Boltzmann equation in r²SCAN+U gives orthorhombic WMoO<sub>4</sub> in Cmmm (temperature: 100) (remark: without scattering by spins) an average lattice thermal conductivity at 100 K from the Boltzmann transport equation with r2SCAN+U of 200.41 W/(m K), a minimum over directions of the lattice thermal conductivity κ<sub>l</sub> at 100 K from Boltzmann transport using r2SCAN with a Hubbard U correction of 119.27 W/(m K) and a κ<sub>L</sub>,max/κ<sub>L</sub>,min at 100 K from the r²SCAN+U phonon BTE of 2.88.